First-principles data

| Crystal | Case | Functional | Remark | Initial-state O 1s core-level shift (CLS) from the mean O binding energy in the defect-free film [eV] | O 1s BE shift (initial state only, same atom, defective minus pristine) [eV] |
|---|---|---|---|---|---|
| melt-quenched amorphous InGaZnO4 (quench rate 270 K/ps) | O atom (bonded to 2 In and 2 Zn; 2.56 Å from the defect) at interstitial H (charge +1; as a hydroxyl; nearest metals In at 2.6 Å, In at 2.7 Å, In at 2.8 Å, Ga at 2.8 Å and Zn at 2.9 Å) | r²SCAN | not checked against measurements; a learned potential made the glass; includes a lasting rearrangement of the glass; without the cell's charged background, about 0.2 eV higher per unit of positive charge; with the core hole its sign may differ | -0.23 | -0.02 |